DFT results

SnAg (Amm2, no. 38)
functional: hybrid DFT (HSE06)
theoretical band gap Eg: 0.0 eV

Ta2ZrC (Cmmm, no. 65)
functional: PET-OMat-S (machine-learned potential)
remark: doubtful: the cell is unstable against strain in DFT
bulk modulus B: 188 GPa